Task: estimate the PBE+D3 result for the (100) surface of SnMgO<sub>2</sub> [P4/nmm] (slab thickness = 9.3 Å).
Answer: electron affinity 3.86 eV

Task: estimate the PBE result for a (001) film of Cd (t ≈ 11 Å, outermost Cd atoms replaced with Mn).
Answer: mean nearest-neighbour distance 2.899 Å, thickness d from the bottommost to the topmost atom 7.761 Å and nearest-neighbour distance from a substitution site to the rest of the slab 2.844 Å

Task: estimate the WC result for the (110) surface of Ru<sub>2</sub>PtNi [P4mm] (slab thickness = 5.7 Å) (remark: doubtful: it includes the strain energy of another functional's geometry).
Answer: surface energy 2.86 J/m2

Q: What does PBE+D3(BJ) give for V<sub>Ti</sub><sup>0</sup> in 1T-TiS<sub>2</sub> (+1.5% biaxial strain in the (0001) plane, 27-atom supercell)?
A: The average outward displacement of the defect's nearest neighbors is -0.026 Å and the greatest distance moved by any host atom is 0.087 Å.